First-principles data

| crystal | symmetry | case | method | remark | compression modulus [GPa] | experimental value |
|---|---|---|---|---|---|---|
| simple cubic barium bismuthate | - | - | HSE12 | - | 128 | BaBiO3 (C2/m): bulk modulus 157 GPa (high-pressure X-ray diffraction) |
| CoInCu4 | #6 | - | MACE-MPA-0 (machine-learned potential) | - | 119 | - |
| BaCoO2H | #123 | - | AM05 | - | 131 | - |
| La2NiCuGe2 | #187 | - | MACE-MPA-0 (machine-learned potential) | - | 66 | - |
| Ba3Sc4O9 | #148 | - | rigid-ion Morse (force field) | - | 130 | - |
| RbKCdTe | #216 | - | PET-MAD-S 1.6 (machine-learned potential) | - | 15 | - |
| PbCdSnTe3 | P3m1 | - | DFT-PBEsol | - | 49 | - |
| Pt3Cu3Ga2 | #47 | - | DFT-r2SCAN | - | 194 | - |
| FePdSe4 | #14 | - | DFT-r2SCAN | - | 106 | - |
| FeIr4Ni4 | #139 | - | PET-OMat-S (machine-learned potential) | - | 230 | - |
| Fe5Co6Pb | Immm | - | MACE-MPA-0 (machine-learned potential) | - | 192 | - |
| La2RhNiB2N2 | #115 | - | HSE12 | - | 172 | - |
| Ga2Sc3N5 | #12 | - | SevenNet-l3i5 (machine-learned potential) | - | 208 | - |
| CaIr2Pb7 | #139 | - | PET-OMat-S (machine-learned potential) | - | 61 | - |
| CaPbC2O6 | #148 | - | MACE-MPA-0 (machine-learned potential) | - | 65 | - |
| Ru2CoNiAl4 | #99 | - | DFT-PBEsol | - | 198 | - |
| Nb3RhCo4Ir4 | #10 | - | PET-OMat-S (machine-learned potential) | - | 258 | - |
| Sr2SnBi2 | #71 | - | PET-OMAD-S (machine-learned potential) | - | 35 | - |
| WMoIr2Ni4 | #38 | - | DFT-r2SCAN | - | 293 | - |
| Ni5Cu7 | #156 | - | MACE-MPA-0 (machine-learned potential) | - | 155 | - |
| CS2 | P42/mnm | - | rev-vdW-DF2 | - | 6 | - |
| MoReIrGe | #216 | - | DFT-r2SCAN | - | 274 | - |
| MgSc2SiO6 | #148 | - | DFT-PBEsol | - | 152 | - |
| NaSrSbCl6 | #149 | - | DFT-r2SCAN | - | 20 | - |
| NbCuAl | #74 | on the lattice of ZrCuAl | MACE-MPA-0 (machine-learned potential) | - | 83 | - |
| Pt3Cu2 | #166 | - | MEAM (force field) | - | 210 | - |
| Fe4Ni3Mn | Pmmm | - | DFT-r2SCAN | doubtful | 164 | - |
| rock-salt zinc sulphide | #225 | - | DFT-r2SCAN | - | 98 | bulk modulus 103.6 GPa (6-coordinate, high-pressure phase) |
| Nb3TaCo4 | P4/mmm | - | DFT-r2SCAN | - | 203 | - |
| Lu2InGaC2O2 | #156 | - | SevenNet-0+D3(BJ) (machine-learned potential) | - | 152 | - |
| CdHgZn2S4 | #6 | - | SevenNet-l3i5+D3(BJ) (machine-learned potential) | - | 65 | - |
| SnSiO4 | F-43m | - | SevenNet-l3i5 (machine-learned potential) | - | 98 | - |